DFT results

[r2SCAN meta-GGA] CaScTiPt₂ [I4̄m2]: imaginary dielectric function ε_2 (interband only) at 3 eV = 8.1, imaginary dielectric function ε_2 (interband only) at 5 eV = 9.5
[r2SCAN+rVV10] SrPdBi [P-6m2]: imaginary dielectric function ε_2 (interband only) at 0.5 eV = 6.2, imaginary dielectric function ε_2 (interband only) at 0.75 eV = 22, imaginary dielectric function ε_2 (interband only) at 1 eV = 13, imaginary dielectric function ε_2 (interband only) at 1.25 eV = 1.6, imaginary dielectric function ε_2 (interband only) at 1.5 eV = 0.38, imaginary dielectric function ε_2 (interband only) at 2 eV = 3.4
[r2SCAN meta-GGA] NiPdCuGa [F4̄3m]: imaginary dielectric function ε_2 (interband only) at 0.5 eV = 38, imaginary dielectric function ε_2 (interband only) at 0.75 eV = 20, imaginary dielectric function ε_2 (interband only) at 1 eV = 14, imaginary dielectric function ε_2 (interband only) at 1.25 eV = 17, imaginary dielectric function ε_2 (interband only) at 1.5 eV = 15, imaginary dielectric function ε_2 (interband only) at 2 eV = 15
[r2SCAN meta-GGA] Y₂Ni₃Ge₄ [Cmce]: imaginary dielectric function ε_2 (interband only) at 3 eV = 13, imaginary dielectric function ε_2 (interband only) at 5 eV = 9.9
[r2SCAN meta-GGA] FeCoGe4 [I4/mcm]: imaginary dielectric function ε_2 (interband only) at 3 eV = 23, imaginary dielectric function ε_2 (interband only) at 5 eV = 15
[r2SCAN meta-GGA] BaPd₄B [P6/mmm]: imaginary dielectric function ε_2 (interband only) at 3 eV = 12, imaginary dielectric function ε_2 (interband only) at 5 eV = 5.4
[r2SCAN meta-GGA] La₂Ag₂GeSi [P6̄m2]: imaginary dielectric function ε_2 (interband only) at 0.5 eV = 4.2, imaginary dielectric function ε_2 (interband only) at 0.75 eV = 6.0, imaginary dielectric function ε_2 (interband only) at 1 eV = 26, imaginary dielectric function ε_2 (interband only) at 1.25 eV = 36, imaginary dielectric function ε_2 (interband only) at 1.5 eV = 25, imaginary dielectric function ε_2 (interband only) at 2 eV = 15
[r2SCAN meta-GGA] LaMgIn₄O₈ [R3m]: imaginary dielectric function ε_2 (interband only) at 3 eV = 0.25, imaginary dielectric function ε_2 (interband only) at 5 eV = 1.1
[r2SCAN meta-GGA] Ag3Ga5 [Pmm2]: imaginary dielectric function ε_2 (interband only) at 0.5 eV = 219, imaginary dielectric function ε_2 (interband only) at 0.75 eV = 111, imaginary dielectric function ε_2 (interband only) at 1 eV = 65, imaginary dielectric function ε_2 (interband only) at 1.25 eV = 49, imaginary dielectric function ε_2 (interband only) at 1.5 eV = 38, imaginary dielectric function ε_2 (interband only) at 2 eV = 17
[r2SCAN meta-GGA] CaRhAs2 [Pnma]: imaginary dielectric function ε_2 (interband only) at 0.5 eV = 20, imaginary dielectric function ε_2 (interband only) at 0.75 eV = 15, imaginary dielectric function ε_2 (interband only) at 1 eV = 23, imaginary dielectric function ε_2 (interband only) at 1.25 eV = 20, imaginary dielectric function ε_2 (interband only) at 1.5 eV = 14, imaginary dielectric function ε_2 (interband only) at 2 eV = 15
[r2SCAN meta-GGA] Ag₄SeF [P2₁/m]: imaginary dielectric function ε_2 (interband only) at 0.5 eV = 5.5, imaginary dielectric function ε_2 (interband only) at 0.75 eV = 7.4, imaginary dielectric function ε_2 (interband only) at 1 eV = 7.1, imaginary dielectric function ε_2 (interband only) at 1.25 eV = 5.2, imaginary dielectric function ε_2 (interband only) at 1.5 eV = 6.9, imaginary dielectric function ε_2 (interband only) at 2 eV = 8.0
[r2SCAN meta-GGA] Ti₃TaN₂ [Cmcm]: imaginary dielectric function ε_2 (interband only) at 0.5 eV = 38, imaginary dielectric function ε_2 (interband only) at 0.75 eV = 32, imaginary dielectric function ε_2 (interband only) at 1 eV = 24, imaginary dielectric function ε_2 (interband only) at 1.25 eV = 20, imaginary dielectric function ε_2 (interband only) at 1.5 eV = 19, imaginary dielectric function ε_2 (interband only) at 2 eV = 21
[r2SCAN meta-GGA] MgRhIrSi [F-43m]: imaginary dielectric function ε_2 (interband only) at 0.5 eV = 21, imaginary dielectric function ε_2 (interband only) at 0.75 eV = 28, imaginary dielectric function ε_2 (interband only) at 1 eV = 28, imaginary dielectric function ε_2 (interband only) at 1.25 eV = 24, imaginary dielectric function ε_2 (interband only) at 1.5 eV = 20, imaginary dielectric function ε_2 (interband only) at 2 eV = 15
[r2SCAN meta-GGA] LiCu₂Ge [Fm3̄m]: imaginary dielectric function ε_2 (interband only) at 3 eV = 16, imaginary dielectric function ε_2 (interband only) at 5 eV = 6.3
[r2SCAN+rVV10] Sr2Sc2Bi2P [I4/mmm]: imaginary dielectric function ε_2 (interband only) at 0.5 eV = 13, imaginary dielectric function ε_2 (interband only) at 0.75 eV = 5.8, imaginary dielectric function ε_2 (interband only) at 1 eV = 5.8, imaginary dielectric function ε_2 (interband only) at 1.25 eV = 7.7, imaginary dielectric function ε_2 (interband only) at 1.5 eV = 8.4, imaginary dielectric function ε_2 (interband only) at 2 eV = 11
[r2SCAN meta-GGA] Sr₃Zn₄Ga₂ [C2/m]: imaginary dielectric function ε_2 (interband only) at 3 eV = 5.6, imaginary dielectric function ε_2 (interband only) at 5 eV = 4.0